Computed values

With PBE0-D3(BJ), we obtain for the gas-phase reaction IrCp(CO)(CNMe) → IrCp(CO) + CNMe (CNMe: methyl isocyanide) a d(Ir-C) to the leaving ligand in the reactant of 1.863 angstrom, a total Mayer-Wiberg bond order to the leaving ligand of 1.06, a relaxed force constant (1/compliance constant) of the scissile bond of 383 N/m, a sum of Bader atomic charges over the leaving ligand in the reactant of -0.09 e and a bond snapping energy (electronic, unrelaxed fragments) of 339 kJ mol⁻¹.
With r²SCAN-D4/SMD//B3LYP-D4, we obtain for H3O⁺-mediated Si–O bond hydrolysis in Si(OH)3–OSi(OH)3 (SiO2 cluster model) in aqueous solution (1 further explicit water, etchant at 1 mol/L, associative path) (remark: this method missed its lab check; with so few waters the separated reactants lie too high, so the etchant seems too reactive) a Gibbs energy of activation at 25 °C taken as the largest increase from the reactants or any preceding minimum of 84.3 kJ mol⁻¹ and a log10 of the Eyring rate constant per bond (s⁻¹) at 25 °C and 1 M etchant of -2.0.
Calculations on RuO4 adsorbed on a full inhibitor layer of hexanethiol (bound by HexSH → C6H13S* + ½ H2; 5.7 per nm²) on bare Ru(0001) surface (1.57 nm² cell, gas at 10 Pa) with transition-state theory on rev-vdW-DF2//r²SCAN+rVV10 (remark: not checked against measurements; each molecule is taken to wait as the bound ion; the adsorbed precursor is ionized, so this holds only at about one per cell; with estimated vibrations) yield a log10 of the equilibrium fractional coverage by the intact molecule at 250 °C, ignoring reactions of -3.2.
Calculations on the aqueous cleavage of the Si-Si bond of Si(OH)-Si at a corner of a ten-atom cage cut from silicon and capped with H, as on a (111) face (a cluster model of silicon) by water (3 further explicit waters, in pure water, associative path) with ωB97M-V/SMD//B3LYP-D4 (remark: this method missed its lab check; the change with temperature is unreliable) yield a Gibbs energy of activation at 80 °C taken as the largest increase from the reactants or any preceding minimum of 111.9 kJ mol⁻¹, a per-bond log10 TST rate (rate in s⁻¹) in water alone at T = 80 °C of -3.7, a Gibbs energy of activation at 160 °C taken as the largest increase from the reactants or any preceding minimum of 125.9 kJ mol⁻¹ and a per-bond log10 TST rate (rate in s⁻¹) in water alone at T = 160 °C of -2.2.
With HSE06-D3(BJ)//r²SCAN+rVV10, we obtain for the reaction H* + H* → H2(g) (recombinative desorption) at the two atoms of one dimer (Ge-H and Ge-H) on H-covered Si(001)-2×1, with its top three layers of Ge (2.36 nm² cell) (remark: r2SCAN+rVV10 missed its lab check on barriers; a higher saddle may lie on the way; other bonds change too; the surface rearranged as it relaxed) an activation energy of 2.27 eV and a reverse activation barrier measured from the adsorbed final state of 0.96 eV.
With ωB97M-V/C-PCM//B3LYP-D4, we obtain for the aqueous-phase scission of the Si-C linkage by F⁻ in the SiF3-CH3 cluster representing a low-κ organosilicate dielectric (3 further explicit waters, etchant at 1 mol/L, an alternative to the lowest path found, associative path) (remark: this method missed its lab check; rough, as a constrained structure stands in for a saddle) a Gibbs energy of activation at 25 °C taken as the largest increase from the reactants or any preceding minimum of 127.5 kJ mol⁻¹.
Calculations on the transition state of the gas-phase ligand exchange NbBr5 + SiH2Cl2 → NbBr4Cl + SiH2BrCl (singlet path) with ωB97X-D3(BJ) yield a breaking niobium–bromine bond distance of 2.64 angstrom, a Mayer bond order (MBO) of the Nb–Br bond being broken of 0.71, a breaking silicon–chlorine bond distance of 2.30 angstrom, a Mayer bond order (MBO) of the Si–Cl bond being broken of 0.69, an incipient Nb–Cl bond distance of 2.57 angstrom and a forming-bond Nb-Cl Mayer BO of 0.60.
With r²SCAN+rVV10, we obtain for a C atom (in CH3; bonded to 3 H, and to Si of the surface) of reacted AlMe2Cl (split into CH3Al (on N), CH3 (on Si) and Cl (on Si)) on pristine (10-10) facet of β-phase Si3N4 (coverage 0.76 per nm²) (remark: other products may be lower) an internuclear distance of the carbon-hydrogen bond of 1.09 angstrom, a C–Si bond length to the surface of 1.84 angstrom and a vertical offset Δz from the highest non-H atom of the pre-adsorption surface of 2.4 angstrom.
Calculations on a parallel heterobilayer of HfS2 on GaS with AbbA BcA stacking (sites lettered from the bottom, anions in capitals, strained to a common lattice) with rev-vdW-DF2 (remark: not checked against measurements) yield an absolute VBM position (referenced to the vacuum above) of -6.334 eV and a conduction band edge Ec relative to the vacuum level on the upper side of -5.367 eV.
With HSE06-D3(BJ)//r²SCAN+rVV10, we obtain for the reaction Hf(MeCp)2Me(OMe) → Hf(MeCp)2(OMe)* + Me* (Hf(MeCp)2Me(OMe) = methoxo(methyl)bis(methylcyclopentadienyl)hafnium) on amorphous MoO3 with 4.1 OH per nm² (a model of molybdenum's native oxide) (1.46 nm² cell) (remark: not checked against measurements; one patch of a glass that a learned potential made) a reaction energy with the products still adsorbed, referenced to the separated reactants of -2.20 eV.
Calculations on a carbon interstitial in w-AlN (charge +4, C3v symmetry, local vibrational mode: the highest of 2, 2-fold degenerate) with DFT (r2SCAN) yield a ¹²C→¹³C isotope shift of the harmonic frequency for the defect's C atom of -34.2 cm⁻¹.
With DFT (r2SCAN), we obtain for an O atom (bonded to 2 In and 2 Zn; 3.97 Å from the defect) at interstitial H (charge -1; as H on metal; nearest metals Zn at 1.6 Å, In at 2.1 Å, In at 3.1 Å, In at 3.6 Å and Zn at 3.6 Å) in amorphous In-Zn oxide (In:Zn = 2:1) (remark: such values missed their lab check; a learned potential made the glass; usually not the lowest form at this charge) a C_Q (e²qQ/h) of ¹⁷O of 2.74 MHz and an asymmetry parameter of the nuclear quadrupole interaction of 0.53.
Calculations on hydridodimethylaluminium adsorbed on bare Cu(111) surface (0.88 nm² cell) with optB88-vdW//r²SCAN+rVV10 (remark: not checked against measurements) yield a ΔE_ads for the molecularly adsorbed state (negative = stable) of -1.37 eV.
Calculations on an O atom (bonded to 2 In and 2 Zn; 3.15 Å from the defect) at interstitial H (charge -1; as a hydroxyl; nearest metals Zn at 2.1 Å, In at 2.4 Å, Zn at 2.5 Å, Zn at 2.6 Å and Zn at 2.9 Å) in amorphous In-Ga-Zn oxide (In:Ga:Zn = 5:1:6) with DFT (r2SCAN) (remark: such values missed their lab check; a learned potential made the glass; the structure isn't a minimum in HSE06; it may ionize in a larger cell; metals trap two of the electrons, and in HSE06 such forms are almost never as stable as charge +1; includes a lasting rearrangement of the glass) yield a C_Q (e²qQ/h) of ¹⁷O of -2.59 MHz and an asymmetry parameter of the nuclear quadrupole interaction of 0.54.
With HSE06 on r²SCAN geometries, we obtain for a Zn atom (bonded to 4 O; 3.29 Å from the defect) at interstitial H (charge -1; as a hydroxyl; nearest metals Zn at 2.4 Å, Zn at 2.5 Å, Zn at 2.5 Å, Zn at 2.6 Å and Zn at 2.7 Å) in amorphous oxide of In and Zn in the atomic ratio 1:5 (remark: such values missed their lab check; a learned potential made the glass; metals trap two of the electrons, and in HSE06 such forms are almost never as stable as charge +1; includes a lasting rearrangement of the glass) a nuclear quadrupole coupling constant C_Q of ⁶⁷Zn of 13.5 MHz.
With RPBE ΔSCF on r²SCAN+rVV10 geometries, we obtain for a Ti atom (in Cl2Ti; bonded to 2 Cl, and to 2 O and Mo of the surface) of reacted TiCl4 (split into Cl2Ti (on Mo and O) and 2 × Cl (on Mo)) on Mo(110)-(2×1)-O (θ = 1/2, 3-fold hollow sites) (coverage 0.89 per nm²) (remark: its lab check passed, but had no case like this; its calibration, in a metal, may not carry over; other products may be lower; less sure for a transition metal in a compound) a Ti 2p3/2 core-electron binding energy (CEBE) from EF on a scale anchored to one measured line of 455.48 eV.
Calculations on a vacancy of Be next to interstitial H in wurtzite BeO (P63mc) (in its lowest form at each charge) with hybrid DFT (HSE06) (remark: not checked against measurements) yield a lowest eigenvalue of the elastic dipole tensor in charge state +1, with the Fermi level at the VBM (positive for lattice expansion) of 1.6 eV, a P2 (principal elastic dipole components ordered P1 ≤ P2 ≤ P3, positive = expansive), q = +1, EF = E_VBM of 3.7 eV and a largest elastic dipole eigenvalue at charge +1, Fermi energy at the valence-band maximum (positive if the lattice expands) of 9.9 eV.
Calculations on the reaction B-N + H2O → B-OH + H-N of one molecule with one B-N bond in SiBCN (amorphous, 8 at% H, model formula Si28B24N54C8H10) (at one 1.44 Å bond picked for a low product, with the attacked B bonded to 2 N and 1 C, and the leaving N to 1 H and 2 B at angles of 104° and 114° to the bond) with rev-vdW-DF2 on r²SCAN+rVV10 geometries (remark: not checked against measurements; the glass is a bond-switching model; this glass's gap and easiest reactions may be those of defects) yield an energy of the unreacted molecule adjacent to the bond vs. the isolated molecule and guest-free glass of -0.14 eV.
With DFT (PBEsol), we obtain for a free-standing (111) nanofilm (thickness 4.98 nm) of Pt (Fm-3m) (22 atomic layers) a g(EF), electronic density of states per atom at the Fermi level of 2.02 states/(eV atom).
With transition-state theory on r²SCAN+rVV10, we obtain for the reaction Si-O + CH3OH → Si-OCH3 + H-O of one molecule with one Si-O bond in carbon-doped oxide (SiCOH) with two CH3 for every three Si (amorphous Si27C18O45H54 model) (at one 1.62 Å bond picked as typical, with the attacked Si bonded to 4 O, and the leaving O to 2 Si at an angle of 139° to the bond) (remark: not checked against measurements; the glass is a bond-switching model; no tunnelling or back reaction) a log₁₀ A (pre-exponential factor A in s⁻¹, with zero-point correction, 900 °C) of 12.0.
Calculations on Ca-V co-doped wurtzite AlN with 16.7% Ca and 8.33% V on the cation sites (stress-free, one quasi-random Al36Ca8V4N48 cell) with DFT (LDA) (remark: the same calculation in r2SCAN+rVV10 missed its lab check) yield an ε∞ perpendicular to c of 5.66 and an ε∞,∥ of 5.83.
Calculations on an ordered monolayer of the alcohol C12H26O (R-OH → RO* + H*, R = dodecyl, H* on a surface anion) on pristine α-Al2O3(0001) (5.11 molecules per nm², 1 per cell) with BEEF-vdW on rev-vdW-DF2 geometries (remark: not checked against measurements) yield a reaction energy per molecule relative to the uncoated surface and gas-phase molecules (negative = favorable) of -2.13 eV.
With rev-vdW-DF2 with spin-orbit coupling, we obtain for a stack of MoSe2, MoSe2 and WSe2 (bottom to top) in AbA BaB AbA stacking (sites lettered from the bottom, anions in capitals, strained to a common lattice) (remark: not checked against measurements) a layer-resolved CBM weight (layer 2, numbered bottom to top) of 51 % and a layer-resolved CBM weight (layer 3, numbered bottom to top) of 14 %.
With harmonic transition-state theory on rev-vdW-DF2, we obtain for the decomposition of CH3CHCH* to CH3CCH* and H* on the Sc/Si-terminated (010) surface of ScSi indexed with c < a < b (remark: this method missed its lab check on barriers; the program warned about an electronic state) a log10 k_fwd (s⁻¹) at 200 °C of 2.6, a log10 k_fwd (s⁻¹) at 300 °C of 4.5, a log10 k_fwd (s⁻¹) at 400 °C of 5.8 and a log10 of the reverse reaction rate per site in s⁻¹ at unit coverages and 300 °C of 6.3.